First-principles data

- LaIrCuZn (space group No. 160): r2SCAN meta-GGA mean Bader basin volume (La) 22.7 Å³, mean Bader basin volume (Ir) 25.1 Å³, mean Bader basin volume (Cu) 16.6 Å³, mean Bader basin volume (Zn) 15.0 Å³
- Sn2BiAs (space group No. 166): r²SCAN+rVV10 mean Bader basin volume (Sn) 24.8 Å³, mean Bader basin volume (Bi) 32.6 Å³, mean Bader basin volume (As) 26.2 Å³
- CaBi2 (space group No. 63): r²SCAN+rVV10 mean Bader basin volume (Ca) 15.4 Å³, mean Bader basin volume (Bi) 38.1 Å³
- KCuPaSe4 (space group No. 11): r²SCAN+rVV10 mean Bader basin volume (K) 20.9 Å³, mean Bader basin volume (Cu) 13.5 Å³, mean Bader basin volume (Pa) 19.6 Å³, mean Bader basin volume (Se) 30.0 Å³
- Li2B10H10 (space group No. 181): r2SCAN meta-GGA mean Bader basin volume (Li) 3.6 Å³, mean Bader basin volume (B) 7.3 Å³, mean Bader basin volume (H) 11.3 Å³
- KLi2CeI6 (space group No. 146): r²SCAN+U mean Bader basin volume (K) 22.8 Å³, mean Bader basin volume (Li) 4.6 Å³, mean Bader basin volume (Ce) 22.9 Å³, mean Bader basin volume (I) 55.4 Å³
- MgCoCl4·8H2O (space group No. 2): r²SCAN+U+rVV10 mean Bader basin volume (Mg) 4.6 Å³, mean Bader basin volume (Co) 10.0 Å³, mean Bader basin volume (O) 17.2 Å³, mean Bader basin volume (H) 2.1 Å³, mean Bader basin volume (Cl) 29.8 Å³
- CaMgIn2 (space group No. 62): r2SCAN meta-GGA mean Bader basin volume (Ca) 16.1 Å³, mean Bader basin volume (Mg) 10.1 Å³, mean Bader basin volume (In) 38.9 Å³
- Ca3Pd2Ag (space group No. 123): r2SCAN meta-GGA mean Bader basin volume (Ca) 14.0 Å³, mean Bader basin volume (Pd) 30.7 Å³, mean Bader basin volume (Ag) 32.5 Å³
- SrCu2Zn4 (space group No. 139): r2SCAN meta-GGA mean Bader basin volume (Sr) 16.7 Å³, mean Bader basin volume (Cu) 15.3 Å³, mean Bader basin volume (Zn) 16.4 Å³
- BaCoAm2S5 (space group No. 140): r2SCAN meta-GGA mean Bader basin volume (Ba) 25.4 Å³, mean Bader basin volume (Co) 12.2 Å³, mean Bader basin volume (Am) 19.4 Å³, mean Bader basin volume (S) 25.3 Å³
- La3Ag2Al (space group No. 164): r2SCAN meta-GGA mean Bader basin volume (La) 25.4 Å³, mean Bader basin volume (Ag) 30.0 Å³, mean Bader basin volume (Al) 31.8 Å³
- FePt4CuGa2 (space group P4/mmm): r2SCAN meta-GGA mean Bader basin volume (Fe) 9.7 Å³, mean Bader basin volume (Pt) 18.2 Å³, mean Bader basin volume (Cu) 10.3 Å³, mean Bader basin volume (Ga) 10.5 Å³
- CsRbBiF6 (space group No. 163): r2SCAN meta-GGA mean Bader basin volume (Cs) 38.1 Å³, mean Bader basin volume (Rb) 27.1 Å³, mean Bader basin volume (Bi) 14.9 Å³, mean Bader basin volume (F) 19.0 Å³
- RhPtSn (space group No. 194): r2SCAN meta-GGA mean Bader basin volume (Rh) 16.2 Å³, mean Bader basin volume (Pt) 18.2 Å³, mean Bader basin volume (Sn) 14.5 Å³
- K2ZnGeBr6 (space group No. 146): r²SCAN+rVV10 mean Bader basin volume (K) 22.7 Å³, mean Bader basin volume (Zn) 15.6 Å³, mean Bader basin volume (Ge) 19.5 Å³, mean Bader basin volume (Br) 41.4 Å³
- Co(SO4)2 (space group No. 1): r²SCAN+U mean Bader basin volume (Co) 7.7 Å³, mean Bader basin volume (S) 3.5 Å³, mean Bader basin volume (O) 15.8 Å³
- CaFeSiO5 (space group No. 15): r²SCAN+U mean Bader basin volume (Ca) 11.5 Å³, mean Bader basin volume (Fe) 6.8 Å³, mean Bader basin volume (Si) 2.8 Å³, mean Bader basin volume (O) 13.5 Å³
- Sr2InN (space group No. 63): r²SCAN+rVV10 mean Bader basin volume (Sr) 20.5 Å³, mean Bader basin volume (In) 40.6 Å³, mean Bader basin volume (N) 21.0 Å³
- WRh2Pd (space group No. 59): r2SCAN meta-GGA mean Bader basin volume (W) 13.4 Å³, mean Bader basin volume (Rh) 14.7 Å³, mean Bader basin volume (Pd) 14.4 Å³
- LiTlMn2Cl6 (space group No. 15): r²SCAN+U+rVV10 mean Bader basin volume (Li) 3.6 Å³, mean Bader basin volume (Tl) 30.4 Å³, mean Bader basin volume (Mn) 14.3 Å³, mean Bader basin volume (Cl) 34.4 Å³
- MgCu8Ga3 (space group No. 156): r2SCAN meta-GGA mean Bader basin volume (Mg) 5.6 Å³, mean Bader basin volume (Cu) 13.2 Å³, mean Bader basin volume (Ga) 15.7 Å³
- LaY3N4 (space group No. 13): r2SCAN meta-GGA mean Bader basin volume (La) 18.6 Å³, mean Bader basin volume (Y) 13.4 Å³, mean Bader basin volume (N) 16.6 Å³
- C13H14AgF3N2O5S (space group No. 2): r²SCAN+rVV10 mean Bader basin volume (F) 15.3 Å³
- TlNiSO4 (space group No. 11): r²SCAN+U mean Bader basin volume (Tl) 32.2 Å³, mean Bader basin volume (Ni) 11.5 Å³, mean Bader basin volume (S) 3.5 Å³, mean Bader basin volume (O) 15.4 Å³
- NaLaRu2O8 (space group No. 1): r2SCAN meta-GGA mean Bader basin volume (Na) 8.5 Å³, mean Bader basin volume (La) 17.9 Å³, mean Bader basin volume (Ru) 10.7 Å³, mean Bader basin volume (O) 14.0 Å³
- ZrNiAl-type YPdAl: r2SCAN meta-GGA mean Bader basin volume (Y) 15.6 Å³, mean Bader basin volume (Pd) 29.5 Å³, mean Bader basin volume (Al) 14.5 Å³
- ordered PtSe0.5S1.5 (space group No. 12): r²SCAN+rVV10 mean Bader basin volume (Pt) 16.2 Å³, mean Bader basin volume (Se) 23.9 Å³, mean Bader basin volume (S) 22.6 Å³
- C18H12N6O4Zn (space group No. 5): r²SCAN+rVV10 mean Bader basin volume (Zn) 11.4 Å³, mean Bader basin volume (C) 9.4 Å³, mean Bader basin volume (O) 17.2 Å³, mean Bader basin volume (N) 14.0 Å³, mean Bader basin volume (H) 6.1 Å³
- SrAg2RhF8 (space group No. 10): r2SCAN meta-GGA mean Bader basin volume (Ag) 17.8 Å³, mean Bader basin volume (Sr) 16.9 Å³, mean Bader basin volume (Rh) 11.4 Å³, mean Bader basin volume (F) 13.2 Å³
- C10H13BrN2O4 (space group No. 4): r²SCAN+rVV10 mean Bader basin volume (C) 9.3 Å³, mean Bader basin volume (H) 5.5 Å³, mean Bader basin volume (O) 16.7 Å³, mean Bader basin volume (N) 9.8 Å³, mean Bader basin volume (Br) 40.4 Å³
- BaLuSi4N7 (space group No. 186): r2SCAN meta-GGA mean Bader basin volume (Ba) 21.5 Å³, mean Bader basin volume (Lu) 11.7 Å³, mean Bader basin volume (Si) 3.4 Å³, mean Bader basin volume (N) 15.2 Å³